DFT results

Formula; Space group; Method; Calculated maximum gap around the Fermi energy [eV]; Calculated occupied-unoccupied gap [eV]
Cd6Hg4Zn2SbSe11; Cm; DFT-HSE06; 0.340; 0.000